1. PbHgSe₂ in P3m1, #156: rev-vdW-DF2 V/N 32.6 Å3/atom